Computed values

V3AlO6F2 [Pmm2, no. 25], temperature: 300 / Boltzmann equation in the hybrid HSE06 (remark: without scattering by spins) / mean phonon thermal conductivity at 300 K from Boltzmann transport with the HSE06 hybrid functional 20.44 W/(m·K) / κ_L along the lowest-κ_L direction (HSE06, 300 K) 5.24 W/(m·K) / HSE06 anisotropy ratio (max/min) of the lattice thermal conductivity at 300 K 6.5